Computed values

compound, symmetry, theory, remark, bulk modulus [GPa]
trigonal SrCaAu2Ga2, #164, PBEsol, -, 60
Cr5Ru3, P4/mmm, MACE-MPA-0 (machine-learned potential), doubtful: the cell is unstable against strain in DFT, 216
HfNbC, Fmmm, PBEsol, -, 224
orthorhombic BaPdBi2, #63, r2SCAN, -, 52